Computed values

crystal & symmetry & case & method & remark & CBM effective mass [m_0] & experimental value \\
\hline
CsNaCdO2 & C2/c & - & SCAN+rVV10 & - & 0.33 & - \\
InTaOBr$_{4}$ & C2 & two-dimensional (2D) nanosheet, 4L & HSEsol+SOC & - & 0.46 & - \\
SrMg$_{2}$Ti$_{2}$O$_{7}$ & Cm & - & r2SCAN & doubtful & 1.23 & - \\
Cs$_{2}$CoSe$_{2}$F & P$\bar{3}$m1 & - & HSE06 & doubtful: a label or description may not fit the structure that was computed & 0.64 & - \\
Na$_{4}$Li$_{4}$HfSnO$_{8}$ & P$\bar{1}$ & - & vdW-DF-C09 & - & 0.44 & - \\
Ga$_{2}$Si$_{2}$O$_{7}$ & P2$_{1}$/c & - & PBEsol & - & 0.38 & - \\
As$_{2}$O$_{3}$ (arsenic trioxide) & C2 & two-dimensional (2D) nanosheet, 3L & rVV10 & - & 1.39 & - \\
ScAlTa$_{2}$O$_{8}$ & Cmmm & - & PBEsol & doubtful & 1.00 & - \\
CsRbInBiI6 & F-43m & - & PBEsol & - & 0.10 & - \\
ZrTi$_{3}$Ni$_{4}$Ge$_{4}$ & P$\bar{4}$3m & - & r2SCAN+rVV10 & - & 0.87 & - \\
Sr$_{5}$N$_{2}$Se$_{2}$ & C2/m & - & vdW-DF-cx & - & 0.23 & - \\
ordered GaSe$_{0.5}$S$_{0.5}$ & R3m & two-dimensional (2D) nanosheet, 4L & LDA & - & 0.39 & - \\
Sc5AgSe6S2 & R3m & - & N12 & - & 0.63 & - \\
SnGeZrF$_{8}$ & Cm & - & r2SCAN+rVV10 & doubtful & 1.27 & - \\
CuAgZnBr$_{4}$ & P222 & - & HSE06 & - & 0.29 & - \\
Al$_{5}$Ga$_{3}$As$_{6}$Sb$_{2}$ & Cm & - & PBEsol & doubtful: the gap is so narrow that the bands may be inverted & 0.08 & - \\
GaAl$_{2}$B$_{2}$N$_{5}$ & Imm2 & - & PBEsol & - & 0.42 & - \\
Rb$_{2}$ZrCl$_{2}$I$_{4}$ & C2/m & - & PBEsol & doubtful & 1.30 & - \\
C$_{3}$NH$_{5}$Br & P$\bar{1}$ & two-dimensional (2D) nanosheet, layer count 1 & rVV10 & doubtful & 2.19 & - \\
CuInSe2 & I-42m & - & r2SCAN & - & 0.26 & CuInSe2 (I-42d): electron mass 0.09 m_e (approximate) \\
ordered CdSe$_{0.125}$Te$_{0.875}$ & Pmm2 & - & mBJ & - & 0.15 & - \\
LiSr$_{4}$Nb$_{3}$O$_{12}$ & Im$\bar{3}$m & - & r2SCAN & - & 0.79 & - \\
ordered GaP$_{0.5}$As$_{0.5}$ & P2$_{1}$/m & - & PBEsol & - & 0.19 & - \\
MgHg$_{2}$Se$_{3}$ & Imm2 & - & r2SCAN & - & 0.06 & - \\
Zr$_{3}$Pd$_{3}$GeSi$_{2}$ & Imm2 & - & WC & doubtful & 0.69 & - \\
CaMgTeSO$_{8}$ & P3m1 & - & PBEsol & - & 0.54 & - \\
Li2HgSiSe4 & I-42m & - & r2SCAN+rVV10 & - & 0.19 & - \\
Cs$_{4}$HF$_{2}$Br & Pmmm & - & PBEsol & - & 0.58 & - \\
Na$_{4}$H$_{4}$Cl$_{5}$F$_{3}$ & Cm & - & r2SCAN & - & 0.49 & - \\
SrCa$_{8}$Bi$_{6}$ & R$\bar{3}$ & - & HISS+SOC & - & 0.11 & - \\
LiCuHPS$_{4}$ & P1 & - & PBEsol & - & 0.66 & - \\
Cs$_{4}$BeAsP & R3m & - & PBEsol & - & 0.30 & - \\